DFT results

At the r2SCAN level, interstitial O paired with Mg substituting for Cu in Cu (space group Fm-3m, no. 225) (4.07 Å pair in a 108-site cell, 1 host atom common to both first shells, O–Cu coordination number 6) shows a shortest O-Cu distance of 1.95 Å.